Computed values

SrCaLa₂Rh (P4/mmm, #123)
functional: r2SCAN
calculated E_g: 0.00 eV

Cs3Hg2Cl2F5 (I4/mmm)
functional: HSE06
calculated E_g: 3.03 eV

Na₂BeGeCl₆ (R3, #146)
functional: HSE06
calculated E_g: 5.22 eV

hexagonal GeSb₂Te₄ (R-3m, #166)
functional: GW (G0W0 from r2SCAN)
calculated E_g: 0.52 eV